DFT results

Pd3Tl2Se2 (R-3m), r2SCAN structure / r²SCAN with spin–orbit coupling / average Fermi velocity: 3.91 ×10⁵ m/s
LaMgRh (Pnma), r2SCAN structure, axes b < a < c / HSE06 / average Fermi velocity: 4.15 ×10⁵ m/s
YPdTl (P-62m), r2SCAN structure / HSE06 / average Fermi velocity: 5.87 ×10⁵ m/s
tetragonal Nb5Pd4As4 (I4/m, #87), at the r2SCAN equilibrium geometry / r²SCAN with spin–orbit coupling / average Fermi velocity: 3.06 ×10⁵ m/s
orthorhombic Li2Ga (Cmcm, #63), r²SCAN geometry, c < a < b setting / HSE06 / average Fermi velocity: 10.4 ×10⁵ m/s
hexagonal YRhIn (P-62m, #189), at the r2SCAN equilibrium geometry / r²SCAN with spin–orbit coupling / average Fermi velocity: 4.14 ×10⁵ m/s
orthorhombic Zr2Ni3Si4 (Cmce, #64), crystal structure from r2SCAN, cell edges a, c, b in order of increasing length / r²SCAN with spin–orbit coupling / average Fermi velocity: 3.99 ×10⁵ m/s
orthorhombic LuPd2Si (Pnma, #62), r2SCAN-optimized geometry, lattice parameters a > b > c / r²SCAN with spin–orbit coupling / average Fermi velocity: 4.01 ×10⁵ m/s
tetragonal Pt2CuIn (P4/mmm, #123), at the r2SCAN equilibrium geometry / HSE06 / average Fermi velocity: 10.4 ×10⁵ m/s
orthorhombic Y3WB7 (Cmcm, #63), crystal structure from r2SCAN, cell edges a, c, b in order of increasing length / r²SCAN with spin–orbit coupling / average Fermi velocity: 3.19 ×10⁵ m/s
hexagonal LiYGa4 (P-6m2, #187), at the r2SCAN equilibrium geometry / r2SCAN / average Fermi velocity: 6.17 ×10⁵ m/s
orthorhombic CaAg (Cmcm, #63), crystal structure from r2SCAN, cell edges a, c, b in order of increasing length / HSE06 / average Fermi velocity: 8.47 ×10⁵ m/s
tetragonal SrNi2Sb2 (I4/mmm, #139), at the r2SCAN equilibrium geometry / HSE06 / average Fermi velocity: 8.31 ×10⁵ m/s
LiHg3 (P63/mmc), r2SCAN structure / PBEsol / average Fermi velocity: 11.2 ×10⁵ m/s
orthorhombic La2Zn3Ge6 (Cmcm, #63), r²SCAN geometry, c < a < b setting / r2SCAN / average Fermi velocity: 5.06 ×10⁵ m/s
trigonal YAl2Ge2 (P-3m1, #164), at the r2SCAN equilibrium geometry / r²SCAN with spin–orbit coupling / average Fermi velocity: 8.45 ×10⁵ m/s
tetragonal ZrCo2Si2 (I4/mmm, #139), at the r2SCAN equilibrium geometry / PBEsol / average Fermi velocity: 4.76 ×10⁵ m/s
hexagonal Zr5Sb3P (P6_3/mcm, #193), at the r2SCAN equilibrium geometry / LAK / average Fermi velocity: 3.46 ×10⁵ m/s
Y2Rh3Ge (R-3m), r2SCAN structure / HSE06 / average Fermi velocity: 6.01 ×10⁵ m/s
TiP-type HfAs (P6_3/mmc, #194), at the r2SCAN equilibrium geometry / r2SCAN / average Fermi velocity: 5.29 ×10⁵ m/s
delta-tantalum nitride, at the r2SCAN equilibrium geometry / PBEsol (remark: the lattice has imaginary phonons at 295 K in one or more functionals) / average Fermi velocity: 11.1 ×10⁵ m/s
tetragonal TaPd (P4/nmm, #129), at the r2SCAN equilibrium geometry / PBEsol / average Fermi velocity: 5.66 ×10⁵ m/s
orthorhombic Ba2Cd3Bi4 (Cmce, #64), crystal structure from r2SCAN, cell edges a, c, b in order of increasing length / r2SCAN (remark: without dispersion, so weakly bound layers or chains may lie too far apart) / average Fermi velocity: 6.37 ×10⁵ m/s
tetragonal CoGa3 (P4_2/mnm, #136), at the r2SCAN equilibrium geometry / r2SCAN / average Fermi velocity: 4.44 ×10⁵ m/s